crystal & system & method & binding energy (positive if bound) for Mg_{Si}¹⁻ + Na_{i}¹⁺ ⇌ (Mg_{Si}–Na_{i})⁰ [eV] & binding energy (positive if bound) for Mg_{Si}²⁻ + Na_{i}¹⁺ ⇌ (Mg_{Si}–Na_{i})¹⁻ [eV] \\
\hline
α-quartz silica & Mg–Na defect pair (Mg_{Si}–Na_{i}) & HSE06 & 1.59 & 2.41 \\